DFT results

According to r2SCAN+rVV10, Sr₄Pt₃Cu in Pmm2, #25 has an incompressibility of 52 GPa.

According to DFT-r2SCAN, Ti₂FeRu₄RhB₂ in P2/m, #10 has an incompressibility of 259 GPa.